When a 2D slab of WSSe in P-3m1 (layer count 4) is calculated with DFT (LDA), the E_vac − E_CBM is 4.7 eV.

When the (001) face of BaAg2TiSe4 in I222 (film thickness 8.4 Å) is calculated with CHGNet 0.3.0+D3(BJ) (machine-learned potential), the surface formation energy is 0.4 J m⁻².

We ran DFT (r2SCAN) on SnGe in P63mc and found that its electronic DOS in a window of about ±0.4 eV centered on the Fermi energy is 0.046 states/eV per atom, its Hill-averaged shear modulus G_H is 35.89 GPa, its Young's modulus (Voigt–Reuss–Hill average) is 88.37 GPa, its elastic constant C11 is 107.3 GPa, its elastic constant C12 is 33.25 GPa and its elastic constant C13 is 21.73 GPa.

We ran optB88-vdW on the I_Te defect in moncheite (platinum ditelluride) (1-in-18 replacement) and found that its electronic DOS in a window of about ±0.4 eV centered on the Fermi energy is 0.403 states/eV per atom.

When the (010) face of Na2CdCl4 in Pbam (film thickness 11.8 Å) is calculated with DFT (PBE), the theoretical bandgap energy is 3.9 eV.

When the Sn_In defect in rhombohedral indium oxide (1-in-16 replacement) is calculated with DFT (LDA), the unit-cell edge length a is 5.485 Å, the unit-cell parameter c is 14.41 Å, the average nearest-neighbor distance at the 6-coordinate dopant site is 2.103 Å and the ΔV_atom/V_atom is 0.605 %.

We ran DFT (PBEsol) on a neutral O vacancy in ilmenite-type MnNiO3 in R-3 (40-atom cell) and found that its total magnetization of the cell is 9.998 μB and its max. atomic spin moment m_s is 3.050 μB.

When the (11-20) face of GaAlP2 in R3m (film thickness 7.7 Å) is calculated with PET-OMAD-S (machine-learned potential), the surface formation energy is 0.9 J m⁻².

When YGa2AlN4 in Pm is calculated with revPBE (remark: doubtful: it includes the strain energy of another functional's geometry), the formation energy per atom is -0.6 eV per atom.

We ran DFT (PBE) on the (11-20) surface of wurtzite ZnTe in P63mc (12.8 Å film) and found that its ionization energy is 5.2 eV. Experimentally, ZnTe (cubic) has an ionisation energy of 5.76 eV (298 K, photoelectric threshold).

We ran WC on BaSrCoMnO5 in Pmmm and found that its net magnetization is 0.6 μB per atom.

We ran DFT (PBE) on the (110) face of ScVSi4 in F222 (film thickness 8.4 Å) and found that its theoretical bandgap energy is 0.0 eV.

We ran hybrid DFT (HSE06) on a neutral F vacancy in Li4NF in I41/a (24-atom cell) (remark: doubtful) and found that its theoretical maximum bandgap in the neighbourhood of the Fermi energy is 0.807 eV.

We ran DFT (r2SCAN) on a 2D slab of In5GaSe6 and found that its unit-cell edge length a is 3.986 Å, its lattice constant b is 20.74 Å, its mean nearest-neighbour distance is 2.600 Å, its separation of the outermost nuclei along the surface normal is 5.413 Å and its mean separation ⟨d⟩ between indium and its 4 closest neighbors is 2.675 Å.

We ran DFT (PBEsol) on thortveitite-type cadmium pyroarsenate in C2/m and found that its shortest nearest-neighbor distance is 1.704 Å.

When the (11-20) face of InAlSbBi in R3m (film thickness 9.2 Å) is calculated with WC (remark: doubtful: it includes the strain energy of another functional's geometry), the surface formation energy is 0.4 J m⁻².

We ran r2SCAN+rVV10 on MoIr in R-3m and found that its electronic DOS in a window of about ±0.2 eV centered on the Fermi energy is 0.739 states/eV per atom and its avg. Fermi velocity v_F is 6.720 10⁵ m/s.

We ran rigid-ion Morse (force field) on the (010) face of monoclinic zirconia (film thickness 5.2 Å) and found that its surface formation energy is 3.8 J m⁻². Measurements on ZrO2 (monoclinic, P21/c) find a mean surface energy of 2.9 J/m² (surface enthalpy, hydrated surface, averaged over facets, calorimetry on nanoparticles).

When the (11-20) face of InGaPAs in R3m (film thickness 4.0 Å) is calculated with DFT (LDA), the surface formation energy is 0.6 J m⁻².

When a neutral C vacancy in Hf2CN in R-3m (28-atom cell, from the pure elements) is calculated with MACE-MPA-0 (machine-learned potential), the defect formation energy is 2.1 eV.

When the (11-20) surface of MgPb in R-3m (8.9 Å film) is calculated with DFT (r2SCAN), the theoretical bandgap energy is 0.0 eV.

We ran rev-vdW-DF2 on a 2D slab of HfSnSe2Te2 in Pm (layer count 2) (remark: doubtful) and found that its workfunction is 5.5 eV.

When the Va_Se× defect (site 2 of 4) in Sn3PtSe8 in P-3m1 (36 atoms/cell) is calculated with DFT (LDA), the max. atomic spin moment m_s is 0.001 μB.

We ran DFT (PBE) on the (11-20) face of CdHgSTe in P3m1 (film thickness 6.6 Å) and found that its theoretical direct band gap is 1.411 eV.